Computed values

[r2SCAN] Ra2Lu(BO3)2Cl [P21/m]: electron occupation of the 2p subshell per oxygen atom = 5.0, O 2p-band center vs. VBM (occupied states) = -2.43 eV, electron occupation of the 3p subshell per chlorine atom = 5.8, Cl 3p-band center vs. VBM (occupied states) = -2.28 eV
[r2SCAN] SrAg4Ga2 [Cmmm]: reflectance at 450 nm = 62 %, reflectance at 550 nm = 63 %, reflectance at 633 nm = 66 %, reflectance at 650 nm = 67 %
[r2SCAN] cubic ScRu₂Si [Fm3̄m]: Drude plasma frequency = 4.67 eV, root mean square (RMS) electron velocity on the Fermi surface = 3.70 ×10⁵ m/s, interconnect figure of merit ρλ = 8.87 ×10⁻¹⁶ Ω m²
[r2SCAN+U] tetragonal BiFeO₄ [I4₁md]: average QTAIM atomic volume of Bi = 12.6 Å3, average QTAIM atomic volume of Fe = 7.8 Å3, average QTAIM atomic volume of O = 13.1 Å3
[r2SCAN+rVV10] hexagonal FrNpS₂ [P6₃/mmc]: separation of the two highest valence bands in the VBM spin channel = 0.00 eV
[r2SCAN] monoclinic CuAuZn₄ [C2/m]: electron occupation of the 3d subshell per copper atom = 9.8, mean energy of the filled copper 3d states measured from the Fermi level = -3.33 eV, electron occupation of the 5d subshell per gold atom = 9.8, mean energy of the filled gold 5d states measured from the Fermi level = -5.66 eV, electron occupation of the 3d subshell per zinc atom = 10, mean energy of the filled zinc 3d states measured from the Fermi level = -8.01 eV
[r2SCAN] orthorhombic Y₄UP₅ [Immm]: resistivity–mean free path product along the worst axis = 87.5 ×10⁻¹⁶ Ω m²
[r2SCAN] monoclinic Cu₂TiF₈ [C2/m]: separation of the two highest valence bands in the VBM spin channel = 0.02 eV
[r2SCAN] orthorhombic Ca₂CuAu₂ [Immm]: CIE L* = 84, a* value = -1, CIELAB b* = 15, CIELAB chroma = 15
[r2SCAN+U] K4NaPu3O12 [C2/m]: sodium electric field gradient (V_zz) = -0.122 ×10²¹ V/m², η of the EFG at Na = 0.01, magnitude of C_Q(Na) = 0.308 MHz, frequency of the uppermost Na NQR line = 0.154 MHz
[r2SCAN] cubic Y₄Ge₃ [I4̄3d]: electron occupation of the 4d subshell per yttrium atom = 1.9, mean energy of the filled yttrium 4d states measured from the Fermi level = -2.43 eV, electron occupation of the 4s subshell per germanium atom = 1.4, mean energy of the filled germanium 4s states measured from the Fermi level = -8.43 eV, electron occupation of the 4p subshell per germanium atom = 3.3, mean energy of the filled germanium 4p states measured from the Fermi level = -2.18 eV
[r2SCAN+U] GdFeO3-type LaTiO₃: bulk modulus = 168 GPa
[r2SCAN+U+rVV10 shifted to the HSE06 gap] monoclinic (NH₄)₂Fe(C₂O₄)Cl₃·2H₂O [P2₁/m]: long-wavelength refractive index = 1.64, electronic contribution to the dielectric constant = 2.68, n(589 nm) = 1.67, double refraction at long wavelengths = 0.149, 589 nm birefringence = 0.166, Abbe number V_d = 22
[r2SCAN] V2MoPt [P4/mmm]: bare Drude plasma energy = 3.58 eV, minimum principal-axis bare plasma energy ħω_p,min = 3.02 eV, lowest-energy plasmon = 11.59 eV, −ε′/ε″ (633 nm) = 0.21, solar absorptivity of the opaque material = 34 %, visible light transmittance of a 10 nm film = 15 %
[r2SCAN] Pd3Ag [Imm2]: ε_2^inter(0.5 eV) = 76, ε_2^inter(0.75 eV) = 46, ε_2^inter(1 eV) = 35, ε_2^inter(1.25 eV) = 29, ε_2^inter(1.5 eV) = 24, ε_2^inter(2 eV) = 16
[r2SCAN] Cs2RbFe(CN)6 [P21/c]: shear modulus μ = 5.0 GPa, modulus of elasticity = 13.5 GPa, Poisson coefficient = 0.35, ρ_calc = 2.58 g/cc, bulk modulus of elasticity = 14.6 GPa, A_U = 0.72